Computed values

scalar-relativistic ωB97M-V predicts that the oxygen–phosphorus neutral-atom pair in isolation (lowest electronic state found, relative to the separate atoms) (remark: not checked against measurements) has an interaction energy (0.1 Å apart) of 9045.5 eV, an interaction energy (0.125 Å apart) of 6355.5 eV, an interaction energy (0.15 Å apart) of 4703.9 eV, an interaction energy (0.2 Å apart) of 2833.8 eV, an interaction energy (0.25 Å apart) of 1817.0 eV and an interaction energy (0.3 Å apart) of 1206.3 eV.
scalar-relativistic MP2 predicts that the chromium–manganese neutral-atom pair in isolation (lowest electronic state found, relative to the separate atoms) (remark: not checked against measurements) has an interaction energy (0.25 Å apart) of 6758.7 eV, an interaction energy (0.3 Å apart) of 4320.5 eV, an interaction energy (0.35 Å apart) of 2905.2 eV, an interaction energy (0.4 Å apart) of 2049.2 eV, an interaction energy (0.45 Å apart) of 1494.0 eV and an interaction energy (0.5 Å apart) of 1062.0 eV.
scalar-relativistic LDA predicts that the boron–titanium neutral-atom pair in isolation (lowest electronic state found, relative to the separate atoms) (remark: not checked against measurements) has an interaction energy (0.35 Å apart) of 719.3 eV, an interaction energy (0.4 Å apart) of 514.5 eV, an interaction energy (0.45 Å apart) of 380.7 eV, an interaction energy (0.5 Å apart) of 288.5 eV, an interaction energy (0.6 Å apart) of 168.7 eV and an interaction energy (0.7 Å apart) of 96.11 eV.
scalar-relativistic PBE0 gives the fluorine–thallium neutral-atom pair in isolation (lowest electronic state found, relative to the separate atoms) (remark: not checked against measurements; lacks spin-orbit coupling, which matters here) an interaction energy (1.5 Å apart) of 2.764 eV, an interaction energy (1.6 Å apart) of -0.719 eV and an interaction energy (1.8 Å apart) of -4.044 eV.